Simulation summary

- indium phosphide (InP), sodium substitutional on indium, charge -2, no free-carrier scattering, 1e20 defects/cm³: PBEsol (partly with r2SCAN force constants) + T-matrix and Boltzmann transport (remark: the same calculation in r2SCAN missed its lab check on dopants that give free carriers; the defect's scattering is probably a little low) average rate of phonon scattering by defects at 0.5 THz from bond-stiffness changes alone 0.33 ns⁻¹, average rate of phonon scattering by defects at 1 THz from bond-stiffness changes alone 56 ns⁻¹, average rate of phonon scattering by defects at 1.5 THz from bond-stiffness changes alone 73 ns⁻¹, average rate of phonon scattering by defects at 2 THz from bond-stiffness changes alone 56 ns⁻¹, average rate of phonon scattering by defects at 3 THz from bond-stiffness changes alone 8.3 ns⁻¹